Within GFN1-xTB (tight binding), the neutral Pt_i defect in fcc Pt (27-atom cell, from the pure elements) is found to have an energy of formation of 3.47 eV.
Within r2SCAN+D3(BJ), a neutral Si vacancy in Ge2SiN4 (Cc) (28-atom cell, from the pure elements) (remark: doubtful: it includes the strain energy of another functional's geometry) is found to have an energy of formation of 10.34 eV.
Within DFT-PBE, the neutral V_Co defect in Ru2CoNiAl4 (R-3m) (32-atom cell, from the pure elements) (remark: doubtful: it includes the strain energy of another functional's geometry) is found to have an energy of formation of 1.50 eV.
Within DFT (LDA), the neutral Li_i defect in wurtzite SiC (36-atom cell, Si-rich) (remark: doubtful: it includes the strain energy of another functional's geometry) is found to have an energy of formation of 2.58 eV.